{"compound": "Tl₃TeBr", "space_group": "C2/m, monoclinic", "system": "(100) biaxial strain, ε = +3%", "method": "r2SCAN meta-GGA", "remark": "without LO-TO splitting", "top optical phonon [cm-1]": 101}